First-principles data

Compound	System	Theory	Remark	Result
sapphire (aluminum oxide)	Zr–Ge complex (ZrAl–GeAl), charge +1, spin 1/2, about C3 symmetry, nucleus: Ge with 3 O at 1.82 Å, part of the defect and with the most spin	HSE06 hybrid DFT	this charge is never the stable one; the isotropic part lacks core polarization	principal HFCC A(⁷³Ge), smallest in magnitude -959 MHz; intermediate-magnitude principal value of the ⁷³Ge hyperfine tensor -959 MHz; germanium-73 hyperfine interaction along the principal axis of strongest coupling -999 MHz
CdF2(111)	reaction Cd* + 2 F* + SiI4(g) → Cd vacancy + CdFI(g) + SiFI3(g) at a top Cd atom (originally bonded to 7 F), 1.50 nm² surface cell	r2SCAN+rVV10	this method missed its lab check on which materials etch	ΔE_overall per atom removed 2.93 eV